Calculated properties

compound, symmetry, case, functional, remark, result, experiment
MoReS4, C2/m, "sheet, 5 layers", DFT-LDA, -, workfunction 4.67 eV, -
anatase titanium dioxide(110) surface, -, 6.7 Å thick film, DFT (PBE), -, mean nearest-neighbour (NN) spacing 1.858 Å; height difference between the highest and lowest nuclei in the film 5.631 Å; shortest interatomic distance d_min 1.795 Å, -
titanium germanide TiGe, "P63/mmc, no. 194", "(0001)-oriented surface, 15.2 Å thick film", DFT-LDA, -, total DOS at the Fermi energy 0.495 states/eV per atom, -
In2GaSe2S, "Cm, no. 8", -, PBE+D3(BJ), -, volume per atom 26.8 Å³/atom, -
SnBiSbTe4, R3m, "sheet, 2 layers", revTPSS, doubtful, VBM depth below vacuum 4.91 eV, -
GeSc2SeTe3, Imm2, "(010) surface, 11.6 Å film", hybrid DFT (HSE06), -, computed E_g 1.01 eV, -
intermetallic Zr2Ti3, "Cm, no. 8", "Ta replacing Ti (TaTi) (site 2 of 6), 1 out of 18", MACE-MPA-0 (machine-learned potential), -, substitution energy 0.21 eV, -
Ge2Al2Se5, P-3m1, -, rVV10, -, unit cell dimension a 3.858 Å; unit cell dimension c 15.97 Å; volumetric mass density 4.792 g/cm3; mean nearest-neighbour (NN) spacing 2.689 Å; mean interlayer distance 15.97 Å, -
intermetallic Al2Cu(001) surface, "P2/m, no. 10", 19.6 Å thick film, r2SCAN+rVV10, -, workfunction 4.37 eV, -
intermetallic LaCuAl3, -, "thin (100)-oriented layer, with a thickness of about 8 Å", optB86b-vdW, -, workfunction 4.07 eV, -
kawazulite (Bi2Te2Se), -, "two-dimensional structure, 1 layer thick", PET-OMat-S+D3(BJ) (machine-learned potential), -, formation energy from the elements -0.23 eV atom⁻¹, -
Co3NiHfZrSi4, P2, -, DFT (PBEsol), -, DOS within ~0.4 eV of E_F 0.609 states/eV per atom; Co4HfZrSi4–Ni4HfZrSi4 mixing energy (Cmmm endmembers as reference) 9.471 meV per atom, -
CaF2-type nickel disilicide, -, "neutral antisite Si on the Ni sublattice (SiNi), Si-rich limit, 24-atom supercell", optB88-vdW, doubtful: it includes the strain energy of another functional's geometry, ΔE_f 2.95 eV, -
SnSiGe2, "P-4m2, no. 115", -, MACE-MPA-0 (machine-learned potential), -, volume per atom 25.0 Å³/atom, -
intermetallic ZrTiTa12, "R-3, no. 148", -, DFT (PBEsol), -, volumetric mass density 15.36 g/cm3; mean nearest-neighbour (NN) spacing 2.820 Å; unit cell dimension a 12.33 Å; unit cell dimension c 5.687 Å; mean separation ⟨d⟩ between titanium and its 8 closest neighbors 2.858 Å; mean separation ⟨d⟩ between zirconium and its 8 closest neighbors 2.882 Å, -
titanium gallium silicide Ti2GaSi, -, "thin (010)-oriented layer, slab thickness of about 10 Å, indexed in the ordered cell, Ga atoms nearest the surface replaced with Ge", DFT (PBE), -, net spin moment 0.19 μB per atom, -
Ti3NiSi4, Pm, -, DFT (r2SCAN), -, formation energy from the elements -0.54 eV atom⁻¹, -
Ni, Fm-3m, -, DFT (r2SCAN), -, DOS within ~0.4 eV of E_F 1.167 states/eV per atom; spin polarisation of the electronic states near the Fermi level -76.41 %; highest spin moment of any atom 0.787 μ_B, "ordered moment = 0.6 μB (fcc, for Ni, 0 K, neutron diffraction)"
intermetallic RhCo(11-20) surface, "P-6m2, no. 187", 5.3 Å thick film, DFT (PBE), -, DOS within ~0.2 eV of E_F 1.270 states/eV per atom; spin polarisation of the electronic states near the Fermi level -60.55 %; highest spin moment of any atom 2.146 μ_B, -
Sb2SSeTe, "R3m, no. 160", -, r2SCAN+rVV10, -, directional harmonic mean hole mass ⟨1/m_h*⟩⁻¹ 0.175 m₀, -
Ge2Si3, "C2/m, no. 12", "B replacing Si (BSi) (site 2 of 3), doped with 5.56% boron", DFT (PBE), -, unit cell dimension a 12.98 Å; unit-cell parameter b 3.889 Å; unit cell dimension c 9.572 Å; average distance from the dopant site to its 4 nearest neighbors 2.099 Å; relative change in volume per atom -3.103 %, -
Janus SnSSe, -, "two-dimensional structure, 2L", DFT-LDA, -, energy of cleavage 0.19 J m-2, -
TiTaGe2Si2, F222, "(110) surface, 4.2 Å film", PET-MAD-S 1.6 (machine-learned potential), -, specific surface energy 1.31 J m-2, -
lead bismuth titanium oxide PbBi2TiO6, "R3, no. 146", "neutral interstitial Li atom (Li_i), 30-site supercell", DFT (PBEsol), -, total spin magnetic moment of the cell 1 μ_B; highest spin moment of any atom 0.169 μ_B, -
ScBiSb2Te6, -, "neutral antisite Bi on the Te sublattice (BiTe) (site 5 of 6) in a sheet, 20-site supercell", r2SCAN+rVV10, doubtful, workfunction 5.66 eV, -
GeBi3SbSe7, "P3m1, no. 156", "neutral antisite Ge on the Se sublattice (GeSe) (site 7 of 7), pure-element reservoirs, 36-atom supercell", rVV10, -, ΔE_f 1.96 eV, -
Ga5P2N2As, Cm, -, r2SCAN+D3(BJ), -, DOS within ~0.4 eV of E_F 0.017 states/eV per atom, -
ZnCd3O4, P-43m, "Mg substituting for Zn, 1 in 4", DFT (PBEsol), doubtful: it includes the strain energy of another functional's geometry, substitution energy -2.42 eV, -
TaPbS2, P63/mmc, "(11-20) surface, 8.2 Å film", DFT-LDA, -, mean nearest-neighbour (NN) spacing 2.503 Å; height difference between the highest and lowest nuclei in the film 6.736 Å; shortest interatomic distance d_min 2.336 Å, -
In2GaP3, I-4m2, "(100) surface, 4.1 Å film", HSE06@PBE, -, E_vac − E_CBM 3.56 eV, -
Zn2SSe, "C222, no. 21", +0.75% biaxial strain in the (110) plane ({100} of the parent cubic lattice), DFT (PBE), -, unit cell dimension a 5.527 Å; unit-cell parameter b 5.634 Å; unit cell dimension c 5.630 Å, -
B2 CoAl, Pm-3m, "(110) surface, 12.0 Å film", DFT (PBE), -, DOS within ~0.2 eV of E_F 0.510 states/eV per atom, -